Calculated properties

Formula	System	Functional	Remark	Result
gaseous W(CO)2(NO)	name: dicarbonyl(nitrosyl)tungsten	ωB97X-D3(BJ)	-	ZPE 0.643 eV; lowest harmonic frequency 61 cm-1; maximum harmonic vibrational wavenumber 2084 cm-1
gaseous CF2BrI	name: bromodifluoroiodomethane	ωB97X-D3(BJ)	-	ZPE 0.318 eV; lowest harmonic frequency 141 cm-1; maximum harmonic vibrational wavenumber 1162 cm-1
gaseous AlMeF2⁺	doublet, cation of: difluoro(methyl)aluminium	ωB97X-D3(BJ)	-	ZPE 1.034 eV; lowest harmonic frequency 77 cm-1; maximum harmonic vibrational wavenumber 3228 cm-1
gaseous Co(allyl)(CO)3⁺	doublet, cation of: (allyl)tricarbonylcobalt	ωB97X-D3(BJ)	-	ZPE 2.621 eV
gaseous VF⁻	quartet, anion of: vanadium monofluoride	ωB97X-D3(BJ)	-	ZPE 0.035 eV; harmonic vibrational frequency 567 cm-1
gaseous SiF(NH3)⁻	triplet, in loosely held pieces, anion of: amminefluorosilicon	ωB97X-D3(BJ)	-	ZPE 1.024 eV; lowest harmonic frequency 49 cm-1; maximum harmonic vibrational wavenumber 3596 cm-1
gaseous MnF2⁻	quintet, anion of: manganese difluoride	ωB97X-D3(BJ)	-	ZPE 0.083 eV
gaseous Ti(NMe2)4⁻	doublet, anion of: tetrakis(dimethylamido)titanium (TDMAT)	ωB97X-D3(BJ)	-	ZPE 8.787 eV
gaseous NiO(OH)⁻	triplet, anion of: hydroxooxonickel	ωB97X-D3(BJ)	-	ZPE 0.389 eV
gaseous Mo(O)HCl⁺	quartet, rearranged, cation of: chlorohydridooxomolybdenum	ωB97X-D3(BJ)	-	ZPE 0.393 eV
gaseous NbCl4(SMe)⁺	doublet, cation of: tetrachloro(methanethiolato)niobium	ωB97X-D3(BJ)	-	ZPE 1.210 eV
gaseous RuH	name: ruthenium monohydride	ωB97X-D3(BJ)	-	ZPE 0.117 eV; harmonic vibrational frequency 1887 cm-1
gaseous ZrEt⁺	triplet, rearranged, cation of: ethylzirconium	ωB97X-D3(BJ)	-	ZPE 1.707 eV; lowest harmonic frequency 99 cm-1; maximum harmonic vibrational wavenumber 3197 cm-1
gaseous MoCpH⁺	quartet, cation of: (cyclopentadienyl)hydridomolybdenum	ωB97X-D3(BJ)	-	ZPE 2.472 eV
gaseous SiHFCl	name: chlorofluorosilyl radical	ωB97X-D3(BJ)	-	ZPE 0.333 eV
gaseous PtOCl2	name: dichlorooxoplatinum	ωB97X-D3(BJ)	a ground state's spin is unsure	ZPE 0.126 eV